[r²SCAN+rVV10] CoTa₂S₆ (C2/m, no. 12): calculated density = 6.05 g cm⁻³, energy relative to the most stable decomposition products = 3 meV per atom, cohesive energy = 5.43 eV per atom, N(E_F) = 0.17 per eV per atom
[r²SCAN+U] MnF₂(111) (Pbcn, no. 60): surface energy σ = 0.6 J/m²
[r2SCAN] Ni9Pt7 (R-3m): calculated density = 15.01 g cm⁻³, energy relative to the most stable decomposition products = 49 meV per atom, cohesive energy = 5.18 eV per atom, N(E_F) = 0.67 per eV per atom
[r²SCAN+U] Sr2ZnCoO4 (P3121): calculated density = 4.95 g cm⁻³, energy relative to the most stable decomposition products = 37 meV per atom
[r²SCAN+rVV10] BaAgSb (P6̄2m, no. 189): net magnetic moment μ = 0.0 μ_B/atom
[r2SCAN] Co₂IrB (Cmcm, no. 63): atomic volume = 10 A^3/atom
[r²SCAN+rVV10] Cu₂CdGeTeSe₃ (Cm, no. 8): calculated density = 5.84 g cm⁻³, energy relative to the most stable decomposition products = 18 meV per atom, cohesive energy = 3.36 eV per atom
[r2SCAN] SrRu2S5 (P-1): atomic volume = 18 A^3/atom
[PBEsol] TiIn (P4/mmm), (110) surface: surface energy σ = 1.4 J/m²
[r²SCAN+U+rVV10] MoF4 (P63/m): net magnetic moment μ = 0.0 μ_B/atom
[r2SCAN] Ca₂RuSbO₇(011) (Imma, no. 74) (remark: may be polar): surface energy σ = 1.4 J/m²
[r2SCAN] Hf₂MnCo (P4/mmm, no. 123): maximum atomic magnetic moment μ_max = 1.18 μB, saturation magnetic polarisation J_s = 0.05 T, modulus of the electron spin polarization P(E_F) = 52 %
[r²SCAN+rVV10] MnTiTe₂ (P3̄m1, no. 164): calculated density = 6.04 g cm⁻³, energy relative to the most stable decomposition products = 263 meV per atom, cohesive energy = 3.78 eV per atom, N(E_F) = 0.54 per eV per atom
[r²SCAN+rVV10] MgNb₂RuSe₆ (Pm, no. 6): calculated density = 6.56 g cm⁻³, energy relative to the most stable decomposition products = 67 meV per atom, cohesive energy = 4.76 eV per atom, N(E_F) = 0.11 per eV per atom
[HSE06] NbVO₅ (Pnma, no. 62): calculated minimum direct band gap = 4.06 eV
[r2SCAN] FeGe2 (Fm-3m): enthalpy of formation = 0.2 eV per atom
[r²SCAN+rVV10] CaB₃Te (I4/mmm, no. 139): atomic volume = 17 A^3/atom
[r2SCAN] Ga₅Ge₂ (Cmce, no. 64): calculated band gap E_g = 0.0 eV
[r2SCAN] Ti₃MoFe₈ (R3m, no. 160): calculated density = 7.20 g cm⁻³, energy relative to the most stable decomposition products = 57 meV per atom, cohesive energy = 4.86 eV per atom, N(E_F) = 0.61 per eV per atom
[diffusion Monte Carlo on cohesion (with LDA's fixed nodes)] MgSb2Te4 (P-3m1): DMC cohesive energy = 2.58 eV per atom
[r²SCAN+U] SrTiO₂ (I4/mmm, no. 139): enthalpy of formation = -2.7 eV per atom
[r2SCAN] La2IrO4 (C2/m): enthalpy of formation = -2.4 eV per atom
[r²SCAN+rVV10] Ca₆Mg₃SiSb₂N₂ (P3̄m1, no. 164): net magnetic moment μ = 0.0 μ_B/atom
[r2SCAN] Ca₂CuSnGeAs (P6₃mc, no. 186): energy release (−ΔE) on reactive uptake of N₂ = 1.55 eV per molecule, N₂ mass uptake (step 1) = 6.8 %